## V_O + Cl near the Al2O3/In0.5Ga0.5As(001) interface with cation termination, 0.1 Å into the In0.5Ga0.5As from interface 1, the upper cation-terminated (001) face of In0.5Ga0.5As against Al2O3
r2SCAN meta-GGA results
remark: one site in one model; shallow levels aren't counted; includes a wider rearrangement of the stack
defect charge q stable over the whole In0.5Ga0.5As bandgap: 1 e